Simulation summary

Crystal	Case	Theory	Kinetic energy of the SiF along the normal (at 121.26 fs) [eV]
HF-treated Si(111) (starting termination of one H per top Si, uptake of 0.9 HF per nm²)	recoil ejection of SiF from the surface, T = 0 K, supercell area 1.15 nm², one trajectory following a 9.024 eV outward normal recoil of the whole SiF species, with its Si atom 1.63 Å deeper than the topmost atom and 3 Si–Si bonds to the surface	r2SCAN molecular dynamics	0.41